Simulation summary

crystal	space group	case	theory	remark	result
InAlN2	-	(11-20) film, about 8 Å thick (on the ordered crystal's own axes), with Sc for the outermost In	DFT (PBEsol)	-	ionization energy 4.3 eV
Sc₃Al₂N₅	I4/mmm, #139	(110) slab, 6.5 Å film	DFT (PBE)	-	electron affinity 2.6 eV
TiMoCoAu	P4mm, #99	-	DFT (PBE)	-	density of states within about 0.2 eV of the Fermi level 1.019 states/eV per atom; mean Fermi velocity 2.637 10⁵ m/s
TiSn₃S₇Se	Cm, #8	2D form, 2 layers	r²SCAN+rVV10	doubtful	ionization energy 6.8 eV
GaTe	-	neutral missing Te atom (V_Te) in a sheet, 36-atom cell, Te-rich	DFT (PBE)	-	formation energy 2.5 eV
Pb₄SnTe₅	R3̄m, #166	-	r2SCAN meta-GGA	-	volume 34 Å³/atom
SrCaO₂	P6̄m2, #187	(112̄0) slab, 5.1 Å film	PBE+D3(BJ)	-	calculated band gap 0.8 eV
full-Heusler Ni₂MnSn	-	Mg at the Mn position (Mg_Mn), 12.5% Mg	optB88-vdW	-	density of states within about 0.4 eV of the Fermi level 0.625 states/eV per atom; spin polarisation near the Fermi level -22.27 %; net spin moment of the cell 26.71 μB; largest spin moment on one atom 3.438 μB
ZrVC2	P4/mmm	B substituting for C (next to 4 V and 2 Zr), 1 in 16	DFT (PBE)	-	density of states within about 0.4 eV of the Fermi level 0.414 states/eV per atom
ZrN	I4/mmm	neutral N interstitial, under -0.75% of biaxial strain in the (001) plane, 32-atom cell, Zr-rich	DFT-LDA	doubtful: it includes the strain energy of another functional's geometry	formation energy 6.5 eV
Ni₄Si₃Ge	Pm, #6	-	DFT (PBE)	doubtful: it includes the strain energy of another functional's geometry	formation energy -0.4 eV/atom
AgCu₂Sn	P2₁/m, #11	(100) slab, 10.0 Å film	DFT-LDA	-	density of states within about 0.2 eV of the Fermi level 0.360 states/eV per atom
TiVGe4	F222	neutral Ti-on-V antisite, 36-atom cell, from the pure elements	DFT (PBEsol)	-	formation energy -0.9 eV
rhombohedral Sb₂Te₃	R3̄m, #166	neutral missing Sb atom (V_Sb), 35-atom cell	r²SCAN+D3(BJ)	-	mean outward shift of the defect site's first shell of neighbours -0.040 Å; largest shift of a host atom 0.172 Å
TiP₂S₆	Fdd2, #43	-	HSE06 hybrid DFT	-	calculated widest gap near the Fermi level 2.422 eV; calculated gap between filled and empty levels 2.422 eV
In3Al2GaSb6	C2	-	PET-OMAD-S (machine-learned potential)	-	volume 32 Å³/atom